Within SevenNet-l3i5+D3(BJ) (machine-learned potential), InGeS3 in P-31m, #162 is found to have a GH of 16.58 GPa, a Young's modulus (Voigt–Reuss–Hill average) of 42.90 GPa, an elastic stiffness c11 of 91.10 GPa, an elastic stiffness c12 of 34.45 GPa, an elastic stiffness c13 of 13.31 GPa and an elastic stiffness c33 of 40.69 GPa. Ba3ZnNi2O6 in C2, #5 was studied in PET-OMat-S+D3(BJ) (machine-learned potential), where its GH equals 24.98 GPa, its Young's modulus (Voigt–Reuss–Hill average) equals 68.21 GPa, its maximum zone-centre phonon frequency ω_max of the modelled cell equals 605.6 cm^-1, its mixing enthalpy with respect to P3121 BaZnO2 and P3121 BaNiO2 equals 2.721 meV per atom, its ν_VRH equals 0.365 and its longitudinal acoustic velocity (polycrystalline average) equals 4.573 km/s. TaTi2Ni3Al18 in C2 was studied in EAM (force field), where its GH equals 32.31 GPa, its Young's modulus (Voigt–Reuss–Hill average) equals 85.07 GPa, its maximum zone-centre phonon frequency ω_max of the modelled cell equals 304.5 cm^-1, its mixing enthalpy with respect to C2 TiNiAl6 and C2 TaNiAl6 equals -0.575 meV per atom, its ν_VRH equals 0.317 and its longitudinal acoustic velocity (polycrystalline average) equals 5.456 km/s. Ag2SnS2Se in Cmc21, #36 was studied in PET-MAD-S 1.6 (machine-learned potential), where its GH equals 9.09 GPa, its Young's modulus (Voigt–Reuss–Hill average) equals 25.58 GPa, its ν_VRH equals 0.408, its longitudinal acoustic velocity (polycrystalline average) equals 3.362 km/s, its transverse sound velocity vt of the polycrystalline aggregate equals 1.327 km/s and its Debye temperature (elastic) equals 151.9 K. Within DFT (r2SCAN), Ba3STeSe in P2/m is found to have a GH of 21.62 GPa, a Young's modulus (Voigt–Reuss–Hill average) of 54.32 GPa, a ν_VRH of 0.256, a longitudinal acoustic velocity (polycrystalline average) of 3.722 km/s, a transverse sound velocity vt of the polycrystalline aggregate of 2.131 km/s and a Debye temperature (elastic) of 210.0 K. Within rVV10, Mg2VI6 in P-31m, #162 is found to have a GH of 11.05 GPa, a Young's modulus (Voigt–Reuss–Hill average) of 28.18 GPa, an elastic stiffness c11 of 50.84 GPa, an elastic stiffness c12 of 15.02 GPa, an elastic stiffness c13 of 9.83 GPa and an elastic stiffness c33 of 27.32 GPa. Within vdW-DF3-opt1, TaNb4V2N7 in P-6m2, #187 is found to have a GH of 229.2 GPa, a Young's modulus (Voigt–Reuss–Hill average) of 559.5 GPa, an elastic stiffness c11 of 599.5 GPa, an elastic stiffness c12 of 205.3 GPa and an elastic stiffness c13 of 147.6 GPa. Sr2Bi2O2S3 in C2/m, #12 was studied in MACE-MPA-0 (machine-learned potential), where its GH equals 15.24 GPa, its Young's modulus (Voigt–Reuss–Hill average) equals 40.04 GPa, its ν_VRH equals 0.314, its longitudinal acoustic velocity (polycrystalline average) equals 3.159 km/s, its transverse sound velocity vt of the polycrystalline aggregate equals 1.645 km/s and its Debye temperature (elastic) equals 190.9 K. Within MACE-MPA-0 (machine-learned potential), alpha-Y2NCl3 is found to have a GH of 24.96 GPa, a Young's modulus (Voigt–Reuss–Hill average) of 64.22 GPa and a ν_VRH of 0.287. ordered Cs0.5Rb0.5BrF in Cmcm, #63 was studied in PET-MAD-S 1.6 (machine-learned potential), where its GH equals 8.32 GPa, its Young's modulus (Voigt–Reuss–Hill average) equals 22.08 GPa, its maximum zone-centre phonon frequency ω_max of the modelled cell equals 292.0 cm^-1, its mixing enthalpy with respect to I4/mmm RbBrF and I4/mmm CsBrF equals 8.742 meV per atom, its ν_VRH equals 0.326 and its longitudinal acoustic velocity (polycrystalline average) equals 2.853 km/s. Within PET-OMat-S (machine-learned potential), Co2PtNi6 in C2/m is found to have a GH of 91.07 GPa, a Young's modulus (Voigt–Reuss–Hill average) of 235.8 GPa, a ν_VRH of 0.294, a longitudinal acoustic velocity (polycrystalline average) of 5.390 km/s, a transverse sound velocity vt of the polycrystalline aggregate of 2.909 km/s and a Debye temperature (elastic) of 429.5 K. ordered Si1.5Ge0.5C in Pmn21, #31 was studied in PET-MAD-S 1.6 (machine-learned potential), where its GH equals 109.8 GPa, its Young's modulus (Voigt–Reuss–Hill average) equals 265.7 GPa, its ν_VRH equals 0.209, its longitudinal acoustic velocity (polycrystalline average) equals 8.799 km/s, its transverse sound velocity vt of the polycrystalline aggregate equals 5.335 km/s and its Debye temperature (elastic) equals 747.0 K. Within PET-OMat-S+D3(BJ) (machine-learned potential), YAl2InN4 in P2/m, #10 is found to have a GH of 125.7 GPa, a Young's modulus (Voigt–Reuss–Hill average) of 311.8 GPa, a maximum zone-centre phonon frequency ω_max of the modelled cell of 653.8 cm^-1, a ν_VRH of 0.240, a longitudinal acoustic velocity (polycrystalline average) of 7.814 km/s and a transverse sound velocity vt of the polycrystalline aggregate of 4.569 km/s. Ta5MoN6 in P-6, #174 was studied in PET-OMAD-S (machine-learned potential), where its GH equals 168.0 GPa, its Young's modulus (Voigt–Reuss–Hill average) equals 425.0 GPa, its elastic stiffness c11 equals 483.2 GPa, its elastic stiffness c12 equals 230.3 GPa, its elastic stiffness c13 equals 164.1 GPa and its elastic stiffness c33 equals 632.8 GPa. Within EAM (force field), Fe2Co5PtNi4 in P-1, #2 is found to have a GH of 61.61 GPa, a Young's modulus (Voigt–Reuss–Hill average) of 165.4 GPa, a maximum zone-centre phonon frequency ω_max of the modelled cell of 306.2 cm^-1, a mixing enthalpy with respect to P-1 FePt3Ni2 and P-1 FeCo3Ni2 of -19.26 meV per atom, a ν_VRH of 0.343 and a longitudinal acoustic velocity (polycrystalline average) of 5.002 km/s. Within PET-MAD-S 1.6 (machine-learned potential), Au8In2Ge in Immm is found to have a GH of 12.23 GPa, a Young's modulus (Voigt–Reuss–Hill average) of 35.24 GPa, a ν_VRH of 0.441, a longitudinal acoustic velocity (polycrystalline average) of 2.791 km/s, a transverse sound velocity vt of the polycrystalline aggregate of 0.908 km/s and a Debye temperature (elastic) of 115.1 K.